Calculated properties

With WC, we obtain for tetragonal WSi2 a density of states within about 0.4 eV of the Fermi level of 0.131 states/eV per atom.
With PBE+D3(BJ), we obtain for Cl substituting for Se (next to 3 Ta) in TaSnS2Se2 in P3m1 (5.56% Cl) a density of states within about 0.4 eV of the Fermi level of 0.233 states/eV per atom.
Calculations on Ta5Si3 in Fmmm with DFT (PBE) yield a density of states within about 0.4 eV of the Fermi level of 0.366 states/eV per atom.
Calculations on TiV3O8 (titanium vanadium oxide) in No. 10 with DFT (PBEsol) yield a density of states within about 0.4 eV of the Fermi level of 0.458 states/eV per atom, a spin polarisation near the Fermi level of 79.84 % and a largest spin moment on one atom of 1.133 μB.
With PBE+D3(BJ), we obtain for HfVS4 in P2/c a density of states within about 0.4 eV of the Fermi level of 0.460 states/eV per atom, a spin polarisation near the Fermi level of 70.09 % and a largest spin moment on one atom of 1.010 μB.
With DFT (r2SCAN), we obtain for a neutral missing chlorine atom (site 1 of 2) in Ru2Cl3Br3 in No. 38 (32-atom cell) (remark: doubtful) a density of states within about 0.4 eV of the Fermi level of 0.549 states/eV per atom.
With DFT (r2SCAN), we obtain for Cd substituting for Li (next to 8 Li) in Li3In in Fm-3m (1 in 24) a density of states within about 0.4 eV of the Fermi level of 0.352 states/eV per atom.
With DFT (PBEsol), we obtain for a phosphorus atom occupying a carbon lattice site (next to 3 Si and 1 Ta) in TaSiC2 in No. 156 (5.56% P) a density of states within about 0.4 eV of the Fermi level of 0.333 states/eV per atom.
Calculations on Hf3ZrTi2N6 (hafnium zirconium titanium nitride) in No. 6 with DFT-LDA yield a density of states within about 0.4 eV of the Fermi level of 0.346 states/eV per atom.
With r2SCAN+rVV10, we obtain for W2Mo2Se3Te5 in No. 6 a density of states within about 0.4 eV of the Fermi level of 0.248 states/eV per atom.
Calculations on Cu substituting for Mg in Mg4Ag3Au in Im-3m (1 in 16) with DFT (r2SCAN) (remark: doubtful) yield a density of states within about 0.4 eV of the Fermi level of 0.304 states/eV per atom.
With DFT (PBE), we obtain for intermetallic Fe2Co3Ni3 in No. 47 a density of states within about 0.4 eV of the Fermi level of 0.885 states/eV per atom, a spin polarisation near the Fermi level of -53.37 % and a largest spin moment on one atom of 2.726 μB.
Calculations on Hf3InN4 in Pm-3m with DFT (PBEsol) yield a density of states within about 0.4 eV of the Fermi level of 0.273 states/eV per atom.
With DFT (r2SCAN), we obtain for Mn4CoNi3Al4Si4 in P-43m a density of states within about 0.4 eV of the Fermi level of 0.268 states/eV per atom.
Calculations on Ti3MoAl8 in Amm2 with MS2 yield a density of states within about 0.4 eV of the Fermi level of 0.505 states/eV per atom.
Calculations on a vanadium atom occupying a titanium lattice site in HfZrTiN3 (hafnium zirconium titanium nitride) in No. 156 (under +3% of biaxial strain in the (0001) plane, 1 in 4) with DFT (PBEsol) yield a density of states within about 0.4 eV of the Fermi level of 0.385 states/eV per atom.